Computed values

Task: estimate the r2SCAN result for an O atom (neighbours Zn at 2.03 Å (which has 4 O), Ga at 2.04 Å (5 O), In at 2.13 Å (4 O), Ga at 2.30 Å (4 O); 2.44 Å from the defect) at an O vacancy (charge +1; the missing O was bonded to 1 Ga and 2 Zn; nearest metals Ga at 1.5 Å, Zn at 2.0 Å, Zn at 2.0 Å, Ga at 2.9 Å and Ga at 3.0 Å) in amorphous phase of InGaZnO₄ (3 K/ps quench) (remark: not checked against measurements; a learned potential made the glass; this form is never the stable one in HSE06).
Answer: isotropic component of the ¹⁷O hyperfine tensor -80.0 MHz, smallest-magnitude principal value of the ¹⁷O hyperfine tensor -68.0 MHz, intermediate-magnitude ¹⁷O A-tensor principal component -69.0 MHz and largest-magnitude principal value of the ¹⁷O hyperfine tensor -102 MHz